Calculated properties

r2SCAN+D4 predicts that Cl4 I1 Li1 (P-1) has a cell volume per atom of 25.2 Å3/atom.
r2SCAN+rVV10 gives MoO3·H2O (P2_1) (spin polarisation off) a ρ of 3.59 g cm⁻³ and a cohesive energy of 4.79 eV per atom. Measurements on H2MoO4 (phase not stated) find a density of 3.112 g/cm³.
r2SCAN, of the electrons alone, at long wavelengths gives chalcopyrite LiInTe2 (I-42d) an optical birefringence of 0.079 and a refraction index of 2.540.
DFT-r2SCAN predicts that Hf1 Nb1 P1 (Pnma) has a width of the hyperbolic energy window of 0.00 eV, a chroma C* of 2, a L* of 78, a CIE a* of -1, a CIE b* of 2 and a lowest plasma energy ħω_p over all polarisations of 3.03 eV.
DFT-r2SCAN predicts that Al(SeO3)F (P3) has a total magnetic moment per atom of 0.00 μB per atom.
a constant relaxation time in r2SCAN with spin-orbit coupling gives Ce1 Na2 P2 (P-3m1) (temperature: 600) a thermopower of the undoped material at 600 K of 739 μV/K.
DD-r2SCANH with spin-orbit coupling gives Li2YReO6 (R3) a calculated electronic band gap of 4.07 eV.
HSE06+D3 predicts that K2GeF6 (P-3m1) has a ΔH_f of -2.94 eV per atom. Experimentally, it has a formation enthalpy of -2603 kJ/mol (298 K).
r2SCAN+rVV10 with independent particles and r2SCAN+rVV10's gap predicts that I1 S1 Sb1 (C2/m) has a high-frequency dielectric constant ε_∞ in the independent-particle approximation of 10.24 and a spread in the absorption edge across light polarizations of 0.20 eV. When I1 S1 Sb1 (phase not stated) is measured, the electronic permittivity is 10 (along c, 295 K).
phonons alone in PBEsol, at 300 K predicts that N4 Y1 Zr3 (Pm-3m) has an electron mean free path λ (300 K) of 6.7 nm.
DFT-r2SCAN gives LaAgCd (P-6m2) a total magnetic moment per atom of 0.00 μB per atom.
r2SCAN with spin-orbit coupling predicts that defect chalcopyrite HgGa2Te4 (I-4) has a r2SCAN valence-band split-off energy of 0.836 eV, a VBM spin splitting (r2SCAN) of 0.000 meV, a Rashba parameter at the VBM (r2SCAN) of 0.04 eV Å, a r²SCAN spin-splitting energy ΔE at the CBM of 1 meV and a CBM Rashba splitting parameter calculated with r²SCAN of 0.17 eV Å.
DFT-r2SCAN predicts that Ag2CuTaSe4 (P-42m) has a total magnetic moment per atom of 0.00 μB per atom.
DFT-r2SCAN predicts that Bi1 Cl1 O2 Sr1 (Cmcm) has an ion-clamped dielectric constant of 3.88, a minimum optical phonon frequency at q = 0 of 81 cm⁻¹, a wavenumber of the highest vibrational mode at the Brillouin zone center with TO–LO splitting of 597 cm⁻¹ and a mean infrared-active phonon frequency of 112 cm⁻¹.
r2SCAN+rVV10 predicts that Br3 K1 Sn1 (Pna2_1) has a total magnetic moment per atom of 0.00 μB per atom.
r2SCAN+rVV10 gives Al2 Ca1 P2 (R-3m) an electron density-of-states effective mass of 1.56 m₀, a lightest principal electron mass of 0.26 m₀, an electron effective mass in the heaviest direction of 2.62 m₀, an energy separation to the next conduction band at the CBM of 0.43 eV, a hole density-of-states effective mass of 0.35 m₀ and a lowest hole effective mass in any crystal direction of 0.12 m₀.
anisotropic Eliashberg theory in PBEsol predicts that Tc (P-3m1) has a superconducting transition temperature from anisotropic Eliashberg theory of 16.1 K. Experimentally, Tc (hcp, P63/mmc) has a superconducting temperature of 7.8 K (approximate value).
DFT-r2SCAN predicts that Ac1 Pt2 Ra1 (P2_1/m) has a r2SCAN logarithmically averaged phonon energy ħω_log of 6.9 meV and a λ × mean-squared phonon energy of 16 meV².
DFT-PBEsol gives Ge2 La1 Rh2 (I4/mmm) an electrical resistivity of a square nanowire 8 nm wide at room temperature of 22.7 micro-ohm cm.
DFT-r2SCAN gives Ba8 Pt1 (I4/mmm) a cell volume per atom of 59.8 Å3/atom.
DFT-r2SCAN predicts that Cd3 Li2 Sb4 Si1 (I-42m) has a cell volume per atom of 27.4 Å3/atom.
DFT-r2SCAN predicts that Ca1 N3 W1 (C2/m) has a hole effective mass in the heaviest direction of 4.95 m₀, a splitting between the top two valence bands at the VBM of 1.02 eV, a smallest splitting between the lowest and next conduction bands near the conduction band minimum of 1.50 eV and a smallest energy separation to the next band among states near the valence band maximum of 0.84 eV.
r2SCAN+rVV10 predicts that Ca1 Li4 Sn4 Te7 (P2_1/m) has a cell volume per atom of 28.7 Å3/atom.
r2SCAN+rVV10 predicts that Nb1 Pb2 S2 (R3m) has a width of the hyperbolic energy window of 0.00 eV, a chroma C* of 2, a L* of 75, a CIE a* of 0.00, a CIE b* of -2 and a lowest plasma energy ħω_p over all polarisations of 2.74 eV.
r2SCAN+rVV10 predicts that F1 La2 N1 (R-3m) has a cell volume per atom of 18.0 Å3/atom.
DFT-HSE06 predicts that KCuPtS3 (Cmcm) has a calculated electronic band gap of 0.00 eV.
DFT-r2SCAN gives Ag5 Cd8 Pd3 (P4/mmm) a total magnetic moment per atom of 0.00 μB per atom.
rev-vdW-DF2 predicts that Br4 Cl4 Ga1 I1 (C2) has a total magnetic moment per atom of 0.00 μB per atom.
DFT-HSE06 gives BaAgP (P63/mmc) a calculated electronic band gap of 0.74 eV.
r2SCAN+rVV10 gives BaCuSeF (P4/nmm) a calculated minimum vertical gap between the valence and conduction bands of 1.69 eV. Measurements on it find a band gap of 3.0 eV (P4/nmm, 298 K, bulk, undoped).
DFT-HSE06 predicts that O7 P2 Te1 (P2_1/c) has a calculated minimum vertical gap between the valence and conduction bands of 5.91 eV.
DFT-r2SCAN predicts that beta-FeB (Pnma) has a ρ of 6.81 g cm⁻³, a decomposition energy ΔE_d (compound minus competing phases) of 20 meV atom⁻¹ and a DOS at the Fermi level of 0.42 per eV per atom. Measurements on FeB (Pnma) find a density of 6.75 g/cm³.